Calculations on Ca2ZrHfO6 (P4/mmm, No. 123) with DFT (PBE) yield a density of 5.295 g/cm^3, an average nearest-neighbor distance of 2.226 Å, a lattice parameter a of 5.826 Å, a c-axis length of 4.119 Å and an average of the 12 shortest interatomic distances from the Ca site of 2.913 Å.

Measurements on AlNi (Pm-3m) find a density of 5.86 g/cm³ and a = 2.865 Å (B2, powder, mechanically alloyed from Ni-40Al-5Nb-5C, coexisting with NbC, probably Ni-rich). Calculations on B2 AlNi (Pm-3m) with DFT (PBEsol) yield a density of 6.070 g/cm^3, an average nearest-neighbor distance of 2.478 Å, a lattice parameter a of 2.862 Å and an average of the 8 shortest interatomic distances from the Ni site of 2.478 Å.

In experiments on ZrNi3 (P63/mmc), the density is 8.3 g/cm³. With DFT (PBEsol), we obtain for ZrNi3 (Pm-3m, No. 221) a density of 8.790 g/cm^3, an average nearest-neighbor distance of 2.614 Å, a lattice parameter a of 3.696 Å and an average of the 12 shortest interatomic distances from the Zr site of 2.614 Å.

With DFT (PBEsol), we obtain for TiWO5 (Amm2, No. 38) a density of 5.715 g/cm^3, an average nearest-neighbor distance of 1.884 Å, a lattice parameter a of 3.761 Å, a cell length b of 3.801 Å, a c-axis length of 12.67 Å and an average of the 5 shortest interatomic distances from the Ti site of 1.933 Å.

Calculations on Hf2CoRu2Si4 (Imm2, No. 44) with DFT (PBE) yield a density of 8.512 g/cm^3, an average nearest-neighbor distance of 2.439 Å, a lattice parameter a of 4.200 Å, a cell length b of 6.552 Å, a c-axis length of 10.36 Å and an average first-shell bond length around the Ru site of 2.625 Å.

Calculations on LuYAl2O6 (I-42m, No. 121) with DFT (PBEsol) yield a density of 6.951 g/cm^3, an average nearest-neighbor distance of 1.953 Å, a lattice parameter a of 5.173 Å, a c-axis length of 7.388 Å and an average of the 12 shortest interatomic distances from the Lu site of 2.607 Å.

Calculations on CsGaOS (Pmm2) with DFT (PBEsol) yield a density of 4.539 g/cm^3, an average nearest-neighbor distance of 2.247 Å, a lattice parameter a of 3.376 Å, a cell length b of 3.818 Å, a c-axis length of 7.114 Å and an average of the 2 shortest interatomic distances from the S site of 2.286 Å.

Experiment gives Fe3Al (Fm-3m) a density of 6.72 g/cm³ and a = 5.812 Å (cubic). Calculations on D03-ordered Fe3Al with DFT (PBEsol) yield a density of 7.028 g/cm^3, an average nearest-neighbor distance of 2.462 Å, a lattice parameter a of 5.686 Å and an average of the 8 shortest interatomic distances from the Al site of 2.462 Å.

With DFT (PBEsol), we obtain for Cu3Te2Se (P-6m2, No. 187) a density of 6.367 g/cm^3, an average nearest-neighbor distance of 2.465 Å, a lattice parameter a of 4.181 Å, a c-axis length of 18.08 Å and an average first-shell bond length around the Te site of 2.511 Å.

Calculations on AlBN2 (P-6m2, No. 187) with r2SCAN+rVV10 yield a density of 2.423 g/cm^3, an average nearest-neighbor distance of 1.654 Å, a lattice parameter a of 2.864 Å, a c-axis length of 6.347 Å and an average of the 3 shortest interatomic distances from the Al site of 1.654 Å.

Calculations on C15 TaV2 (Fd-3m, No. 227) (-4.5% isotropic strain within the (001) plane) with DFT (PBEsol) yield a density of 11.18 g/cm^3, an average nearest-neighbor distance of 2.525 Å, a shortest bond length from Ta to its first coordination sphere of 2.817 Å, a distance from Ta to its farthest first-shell neighbor of 3.025 Å and a perpendicular strain ε_⊥ along the (001) normal of 5.260 %.

With DFT (PBE), we obtain for In2Ga3P5 (C2) a density of 4.298 g/cm^3, an average nearest-neighbor distance of 2.425 Å, a lattice parameter a of 12.67 Å, a cell length b of 5.689 Å, a c-axis length of 8.963 Å and an angle between the a and c axes of the conventional cell of 134.7 degrees.

Calculations on NbSe2F (P212121, No. 19) with DFT (PBEsol) yield a density of 4.688 g/cm^3, an average nearest-neighbor distance of 2.134 Å, a lattice parameter a of 5.500 Å, a cell length b of 6.751 Å, a c-axis length of 10.30 Å and a minimum Nb–neighbor distance d_min of 1.872 Å.

In the lab, Zr5Sn3 (P63/mcm) shows a = 8.461 Å (Mn5Si3 type). Calculations on Zr5Sn3 (P63/mcm, No. 193) with DFT (PBEsol) yield a density of 7.665 g/cm^3, an average nearest-neighbor distance of 2.885 Å, a lattice parameter a of 8.426 Å, a c-axis length of 5.724 Å and an average first-shell bond length around the Zr site of 3.258 Å.

With DFT (PBE), we obtain for Ti2Co2GeSi (Pmn21, No. 31) a density of 6.466 g/cm^3, an average nearest-neighbor distance of 2.409 Å, a lattice parameter a of 3.752 Å, a cell length b of 6.182 Å, a c-axis length of 6.959 Å and an average of the 12 shortest interatomic distances from the Co site of 2.646 Å.

Calculations on double perovskite Sr2AlSbO6 with r2SCAN meta-GGA yield a density of 5.935 g/cm^3, an average nearest-neighbor distance of 2.087 Å, a lattice parameter a of 7.775 Å and an average of the 6 shortest interatomic distances from the Al site of 1.915 Å.